{"formula": "WZnO4", "sg": "P2/c", "case": "uniaxial strain ε = -1.2% along [001]", "xc": "SevenNet-0 (machine-learned potential)", "energy relative to the unstrained structure [meV atom⁻¹]": 0.843, "uniaxial tensile stress (negative in compression) [GPa]": -1.957}
{"formula": "LiTlZrF6", "sg": "P312", "case": "+3% biaxial strain in the (0001) plane", "xc": "MACE-MPA-0 (machine-learned potential)", "energy relative to the unstrained structure [meV atom⁻¹]": 4.732, "average in-plane normal stress (+ tensile, − compressive) [GPa]": 1.302}
{"formula": "SnZnCdSe4", "sg": "I-4", "case": "biaxially strained by -1% in the (001) plane", "xc": "mBEEF", "energy relative to the unstrained structure [meV atom⁻¹]": 1.150, "average in-plane normal stress (+ tensile, − compressive) [GPa]": -0.545}
{"formula": "Bi12SnO20", "sg": "I23", "case": "-3.6% uniaxial strain along [111], other dimensions held", "xc": "PBEsol", "energy relative to the unstrained structure [meV atom⁻¹]": 6.469, "uniaxial tensile stress (negative in compression) [GPa]": -3.690}
{"formula": "Sn2Ca", "sg": "P-3m1", "case": "ε = +4.5% along [11-20], all other strain components zero", "xc": "PBEsol", "remark": "doubtful", "energy relative to the unstrained structure [meV atom⁻¹]": 11.34}
{"formula": "Al4InPAs4", "sg": "R3m", "case": "uniaxial strain ε = +1.5% along [0001]", "xc": "PBEsol", "energy relative to the unstrained structure [meV atom⁻¹]": 1.970, "uniaxial tensile stress (negative in compression) [GPa]": 1.808}
{"formula": "B4P3Sb", "sg": "Amm2", "case": "-0.75% uniaxial strain along [001]", "xc": "GFN1-xTB (tight binding)", "energy relative to the unstrained structure [meV atom⁻¹]": 0.517, "uniaxial tensile stress (negative in compression) [GPa]": -1.689}
{"formula": "Mg4Zn3O7", "sg": "I4/mmm", "case": "-3% biaxial strain in the (001) plane", "xc": "PBEsol", "energy relative to the unstrained structure [meV atom⁻¹]": 18.20, "average in-plane normal stress (+ tensile, − compressive) [GPa]": -10.80}
{"formula": "Mg2SrN2", "sg": "P-3m1", "case": "biaxially strained by +1% in the (0001) plane", "xc": "PET-OMAD-S+D3(BJ) (machine-learned potential)", "energy relative to the unstrained structure [meV atom⁻¹]": 1.987, "average in-plane normal stress (+ tensile, − compressive) [GPa]": 2.250}
{"formula": "Al2B3N5", "sg": "Imm2", "case": "biaxially strained by -2% in the (001) plane", "xc": "r²SCAN", "energy relative to the unstrained structure [meV atom⁻¹]": 11.27, "average in-plane normal stress (+ tensile, − compressive) [GPa]": -11.85}
{"formula": "InLiCs2Cl6", "sg": "P-3m1", "case": "uniaxial strain ε = -0.75% along [1-100]", "xc": "r²SCAN", "energy relative to the unstrained structure [meV atom⁻¹]": 0.135, "uniaxial tensile stress (negative in compression) [GPa]": -0.198}
{"formula": "HgMgTe2", "sg": "P-4m2", "case": "biaxially strained by +0.5% in the (001) plane", "xc": "vdW-DF3-opt1", "energy relative to the unstrained structure [meV atom⁻¹]": 0.183, "average in-plane normal stress (+ tensile, − compressive) [GPa]": 0.172}
{"formula": "body-centered cubic V", "case": "uniaxial strain ε = -0.75% along [111]", "xc": "PET-OMAD-S (machine-learned potential)", "energy relative to the unstrained structure [meV atom⁻¹]": -0.032, "uniaxial tensile stress (negative in compression) [GPa]": 0.094}
{"formula": "InTlRb2O4", "sg": "P2/m", "case": "+2% (010) biaxial strain, out-of-plane dimension fixed", "xc": "MACE-MPA-0 (machine-learned potential)", "energy relative to the unstrained structure [meV atom⁻¹]": 6.269, "average in-plane normal stress (+ tensile, − compressive) [GPa]": 2.831}
{"formula": "YLaK2O4", "sg": "P2/m", "case": "+1.12% [010]/[001] shear strain", "xc": "vdW-DF3-opt2", "energy relative to the unstrained structure [meV atom⁻¹]": 0.234, "τ_shear [GPa]": 0.388}
{"formula": "ZnHgMg2Te4", "sg": "Pmm2", "case": "biaxially strained by +0.8% in the (100) plane", "xc": "PBEsol", "energy relative to the unstrained structure [meV atom⁻¹]": 0.880, "average in-plane normal stress (+ tensile, − compressive) [GPa]": 0.547}
{"formula": "Al2In3P5", "sg": "I-4m2", "case": "biaxially strained by +2% in the (001) plane", "xc": "r2SCAN+D4", "energy relative to the unstrained structure [meV atom⁻¹]": 6.138, "average in-plane normal stress (+ tensile, − compressive) [GPa]": 2.069}
{"formula": "CdAs2", "sg": "I4122", "case": "uniaxial strain ε = -1.5% along [110]", "xc": "PBEsol", "energy relative to the unstrained structure [meV atom⁻¹]": 1.077, "uniaxial tensile stress (negative in compression) [GPa]": -0.936}
{"formula": "In2Al2PAsSb2", "sg": "Fmm2", "case": "ε = +2% along [100], all other strain components zero", "xc": "PBEsol", "energy relative to the unstrained structure [meV atom⁻¹]": 3.400, "uniaxial tensile stress (negative in compression) [GPa]": 1.937}
{"formula": "InSr3O", "sg": "Pm-3m", "case": "biaxially strained by -2% in the (001) plane", "xc": "revTPSS", "remark": "doubtful", "energy relative to the unstrained structure [meV atom⁻¹]": 2.960}
{"formula": "SbNO", "sg": "Cc", "case": "biaxially strained by +0.5% in the (001) plane", "xc": "PBEsol", "energy relative to the unstrained structure [meV atom⁻¹]": 0.076, "average in-plane normal stress (+ tensile, − compressive) [GPa]": 0.122}
{"formula": "cinnabar (HgS)", "case": "ε = +1.5% along [0001], all other strain components zero", "xc": "SCAN+rVV10", "energy relative to the unstrained structure [meV atom⁻¹]": 0.889, "uniaxial tensile stress (negative in compression) [GPa]": 0.932}
{"formula": "SnCdAs2", "sg": "P-4m2", "case": "biaxially strained by -1.2% in the (001) plane", "xc": "PBEsol", "remark": "doubtful: two programs disagree under PBEsol", "energy relative to the unstrained structure [meV atom⁻¹]": 1.845, "average in-plane normal stress (+ tensile, − compressive) [GPa]": -0.839}
{"formula": "CsBrF2", "sg": "R-3m", "case": "biaxially strained by -1.5% in the (0001) plane", "xc": "AM05", "energy relative to the unstrained structure [meV atom⁻¹]": 1.137, "average in-plane normal stress (+ tensile, − compressive) [GPa]": -0.259}